DFT results

La₂AgCu (Fm3̄m)
functional: PBEsol
remark: without LO-TO splitting
highest zone-center phonon frequency: 109 cm-1

ScS₂ (C2/m), keeping the LuS₂ lattice
functional: revTPSS
computed smallest direct gap: 1.817 eV

Sc4PAsBiSb (P2/m)
functional: MACE-MPA-0 (machine-learned potential)
remark: without LO-TO splitting
highest zone-center phonon frequency: 300 cm-1

SrFe₂PAs (I4mm)
functional: PBEsol
volume: 16.5 Å³/atom

Pb₅CdS₆ (P3̄m1)
functional: PBEsol
volume: 24.6 Å³/atom

YTlGeBr₆ (P312)
functional: r2SCAN
volume: 36.2 Å³/atom

In₆ZnGeN₈ (P4̄2m)
functional: PET-OMAD-S (machine-learned potential)
bulk modulus: 137 GPa

GeSi₂ (I4₁/amd), +2% [100] uniaxial strain, lateral dimensions fixed
functional: HSE06
computed band gap: 0.98 eV

Cr₄In (I4/m)
functional: r2SCAN
lattice constant a: 6.662 Å
lattice constant c: 2.938 Å
density: 8.221 g/cm³
mean distance to the nearest neighbour: 2.502 Å

In₃Ga₂AsSb₄ (R3m)
functional: r2SCAN+rVV10
formation energy: -0.21 eV/atom

ZnGeN₂ (zinc germanium nitride) (I4̄2d)
functional: PBEsol
formation energy: -0.30 eV/atom

SbRhF₆ (R3̄)
functional: N12
computed band gap: 1.39 eV

K₂Sr₂AsP (P4̄m2)
functional: HSEsol+SOC
computed smallest direct gap: 1.660 eV

ScInBiO₂ (I4mm), +1.2% (001) biaxial strain
functional: r2SCAN
remark: without LO-TO splitting
highest zone-center phonon frequency: 540 cm-1

ZrW3S7Se (P3m1)
functional: r2SCAN+rVV10
density of states within about 0.4 eV of the Fermi level: 0.350 states/eV per atom

PoCl (C2/m), +0.75% (001) biaxial strain
functional: HSE06+D3(BJ)
computed band gap: 1.00 eV

HfSe₂ (hafnium diselenide) (R3̄m)
functional: SCAN+rVV10
volume: 25.7 Å³/atom

Ga₂Al₂BAs₅ (R3m), +0.5% (101̄0) biaxial strain
functional: rev-vdW-DF2
remark: doubtful: the gap is so narrow that the bands may be crossed or inverted
computed smallest direct gap: 0.133 eV

SiC (silicon carbide) (Cmmm), shear strain of +6.75% between the [010] and [100] directions
functional: vdW-DF3-opt1
energy relative to the unstrained cell: 2.716 meV/atom
shear stress: 0.947 GPa

MgGa₂GeN₄ (I4̄2m)
functional: HSE06
computed smallest direct gap: 3.429 eV

MgSnAs₂ (Pna2₁)
functional: LDA
formation energy: -0.28 eV/atom

VMoGe4 (C2/m)
functional: PET-OMat-S (machine-learned potential)
bulk modulus: 144 GPa

Co4Ti3Ni (Im-3m)
functional: PBEsol+DMFT
largest lasting moment of a d shell in the paramagnet: 0.277 μB
largest instantaneous moment of a d shell: 1.616 μB
mass enhancement of the quasiparticles: 1.590

TiV₂C (Cmcm)
functional: HSE06
density of states within about 0.2 eV of the Fermi level: 0.462 states/eV per atom